Calculated properties

According to DFT-PBEsol, a (10-11) film of Fr2BiF6 (about 8 Å thick (on the ordered crystal's own axes), with Br for the outermost F) has a mean nearest-neighbour (NN) spacing of 2.520 Å, a thickness excluding van der Waals radii of 8.901 Å and a shortest interatomic distance between a substituted site and the remainder of the film of 3.037 Å.